When a surface Ni atom (bonded to 6 Al and 3 Ni, and to N of the adsorbate; level with the adsorbate-free surface's top heavy atom) beside intact adsorbed benzotriazole on clean NiAl(110) slab (surface coverage 1.08 nm⁻²) is calculated with r2SCAN+rVV10, the shortest bond length Ni-Al is 2.43 Å, the longest bond length Ni-Al is 2.68 Å, the shortest bond length Ni-Ni is 2.81 Å, the longest bond length Ni-Ni is 2.90 Å and the bond length Ni-N (to the adsorbate) is 1.91 Å.